Ga₁₀RuLa₂ (I4/mmm) by MACE-MPA-0 (machine-learned potential) -> bulk modulus 66 GPa
TaPd2Au (I4/mmm) by HISS -> bulk modulus 230 GPa
Ba₃SiSe (Imma) by SG4 -> bulk modulus 26 GPa
Mg₄RbPAs₂ (P4/mmm) by r2SCAN meta-GGA -> bulk modulus 31 GPa
In₂CaAs (P4/mmm) by PET-MAD-S 1.6 (machine-learned potential) -> bulk modulus 41 GPa
InBPSb (P3m1) by r2SCAN meta-GGA -> bulk modulus 77 GPa
Sc₄La₂P₂S (Cm) by MACE-MPA-0 (machine-learned potential) -> bulk modulus 56 GPa
MgCu₆Ge (P4/mmm) by HSE06 hybrid DFT (remark: doubtful: it relaxed to a cell whose proportions differ from the given one's by over 8%) -> bulk modulus 107 GPa
NbSb (P2₁3) by DFT (PBEsol) -> bulk modulus 150 GPa
PdZrGe₂ (P4/nmm) by MACE-MPA-0 (machine-learned potential) -> bulk modulus 124 GPa
LaBaS₂Cl (P4/nmm) by PET-MAD-S 1.6 (machine-learned potential) -> bulk modulus 40 GPa
Pd₆MnV (P4/mmm) by MACE-MPA-0 (machine-learned potential) -> bulk modulus 161 GPa
Ba4Al (I4/m), on the lattice of Ba4Ga by PET-OMAD-S (machine-learned potential) -> bulk modulus 10 GPa
SnAlCuSc (Pmmm) by HSE06 hybrid DFT -> bulk modulus 87 GPa
In2Al2As3Sb (R3m) by PET-OMat-S (machine-learned potential) -> bulk modulus 50 GPa
Ag₂ClI (P3m1) by GFN1-xTB (tight binding) -> bulk modulus 39 GPa
Hg₄SSe₂Te (P-4m2) by Stillinger-Weber (force field) -> bulk modulus 51 GPa
SnAgZr₆ (Pm-3) by DFT (PBEsol) -> bulk modulus 112 GPa
PtNiCo₈ (P3m1) by EAM (force field) -> bulk modulus 184 GPa
Mg3BN3 (P4/mmm) by PET-OMat-S (machine-learned potential) -> bulk modulus 111 GPa
TiLa₂SrO₆ (R-3), keeping the SrLa₂SnO₆ lattice by SevenNet-l3i5 (machine-learned potential) -> bulk modulus 71 GPa
Se₂F (C2/m) by DFT-LDA (remark: doubtful: the smearing may have much effect on the result) -> bulk modulus 38 GPa
PtCu (Pmma) by EAM (force field) -> bulk modulus 173 GPa
NbOs3 (Pm-3m) by DFT (PBEsol) -> bulk modulus 359 GPa
MgScNO (Pbcm) by r2SCAN meta-GGA -> bulk modulus 151 GPa
Ni₅V (C2/m) by DFT (PBEsol) -> bulk modulus 240 GPa
In₇Ir₂Ca (I4/mmm) by DFT (PBEsol) -> bulk modulus 77 GPa
Cu₃Pt₂Co₂ (C2/m) by EAM (force field) -> bulk modulus 169 GPa
Zn₂AuBaGe (I4mm) by DFT (PBEsol) -> bulk modulus 69 GPa
SnAlAgSc (Pmmm) by SevenNet-l3i5 (machine-learned potential) -> bulk modulus 77 GPa
Cu₂AgNi₂ (I4mm) by PET-OMat-S (machine-learned potential) -> bulk modulus 144 GPa
Mg3HfCo8 (P3m1) by MACE-MPA-0 (machine-learned potential) -> bulk modulus 137 GPa